RPBE//rev-vdW-DF2 run on the reaction Mo((CH3)3CN)2(N(CH3)2)2* → Mo((CH3)3CN)(N(CH3)2)2* + (CH3)3CN* on Mo(321) precovered with 9.0 NH per nm², 1.67 nm² cell (remark: the barrier may be far too high, as the path may not begin at the reactant's lowest pose; the layer rearranges into a higher form than its reference, and a lower one may exist; the search may have missed a lower arrangement of the layer; DFT didn't follow the whole path; the clean surface's value is doubtful) finished: ΔETS relative to the clean surface (gas-phase reference for both) = 4.19 eV
r2SCAN+rVV10 run on one rhenium atom on an unsupported 1H-WSe2 monolayer with two neighbouring selenium vacancies on the upper side, as-landed position, atom supplied from below finished: atoms-in-molecules (AIM) charge on Re = 0.23 e, Hirshfeld moment on Re = 0.10 μ_B, total spin moment of the cell = 1 μ_B, minimum Re–W separation = 2.41 angstrom, minimum Re–Se separation = 2.47 angstrom
PBEsol run on Ni, diffusion of the Ge_Ni-V_Ni complex, path: the lowest for long-range travel (remark: the same calculation in RPBE missed its lab check) finished: lowest eigenvalue of the saddle-point elastic dipole tensor relative to the orientation-averaged ground state (positive for lattice expansion) = -0.8 eV, ΔP2 (ΔP1 ≤ ΔP2 ≤ ΔP3), principal values of the saddle-point elastic dipole minus the orientation-averaged ground-state dipole, positive = expansive = 0.4 eV, largest principal value of the saddle-point elastic dipole tensor relative to the orientationally averaged ground-state dipole tensor (positive for lattice expansion) = 8.0 eV
RPBE at r2SCAN's lattice run on aluminum nitride (AlN), (Y_Al–B_Al) defect complex, charge -1, Cs symmetry, local vibrational mode: the 2nd highest of 3, mostly of atoms other than the defect's B, in a phonon gap (remark: its lab check passed, but had no case like this) finished: ω_harm = 602 cm^-1
r2SCAN on HSE06 geometries run on gallium nitride (GaN), (F_i–Zn_Ga) defect complex, charge -1, spin 1/2, about Cs symmetry, nucleus: N with 4 Ga at 1.94 to 1.96 Å, 2.76 Å from the atom with the most spin finished: quadrupolar coupling constant CQ for nitrogen-14 = 0.19 MHz, Voronoi spin population of the atom = 0.079 electrons
DD-r2SCAN run on ordered Hf0.5Zr0.5O2 [Pc], Y_Zr, μ_tot(q = 0) = 1 μB, μ_tot(q = -1) = 0 μB (remark: the same atoms are lower as another defect) finished: configuration-coordinate difference ΔQ between the q = 0 and q = -1 equilibrium geometries = 3.16 amu^½ Å, largest atom displacement on changing charge state, 0/-1 = 0.15 angstrom
rev-vdW-DF2 run on gaseous Tm(C2H12B2N)3(thf) (C2H12B2N has SMILES [BH3-][N+]([BH3-])(C)C), from the crystal with space group P21/c, Z = 4 per primitive cell finished: lowest harmonic vibrational frequency = 33 cm^-1
rev-vdW-DF2 run on Ni(CH2CHCH2)2 on nickel-terminated δ-Ni2Si(100) (axes b < a < c) with a pre-existing chlorine coverage of 5.7 atoms per nm², slab cell with a surface area of 1.05 nm² (remark: this method missed its lab check on clean surfaces) finished: adsorption energy ΔE_ads (exothermic negative) = -1.68 eV
r2SCAN on HSE06 geometries run on rutile SnO2 [P4_2/mnm], (Zn_Sn–N_O) defect complex, charge 0, spin 1/2, about C1 symmetry, nucleus: N with 1 O at 1.34 Å and 2 Sn at 2.16 to 2.17 Å, part of the defect and with the most spin finished: Voronoi spin population of the atom = 0.674 electrons
r²SCAN run on cadmium telluride (CdTe) [F-43m], (111)[-1-12] shear loading, all other σij = 0 (remark: on a k-mesh that may miss the band edges) finished: calculated band gap at 17.5% shear strain = 0.76 eV, calculated band gap at 21% shear strain = 0.69 eV, calculated band gap at 24.5% shear strain = 0.65 eV
r²SCAN run on V_O with NH added near the interface between amorphous Al2O3 and β-Ga2O3(-201), 1.1 Å deep, β-Ga2O3 side of interface 1 (remark: one site in one model; shallow levels aren't counted; the passivant doesn't stay bonded at the defect; includes a wider rearrangement of the stack) finished: lowest-formation-energy charge state, EF at VBM of β-Ga2O3 = 2 e, equilibrium charge state for EF at EC of β-Ga2O3 = 0.00 e
r2SCAN+rVV10//rev-vdW-DF2 run on AlI3 adsorbed on Al/Co-terminated CoAl(110) precovered with 3.3 PF3 per nm², 0.91 nm² cell (remark: the same calculation in rev-vdW-DF2 missed its lab check on clean surfaces; an adsorbed state may be short-lived; an adsorbate has partly split; it may split as it lands; a ligand has nearly left the adsorbed molecule; the slab's lower magnetic state isn't used) finished: change in adsorption energy relative to the clean surface (positive = weaker binding) = 1.24 eV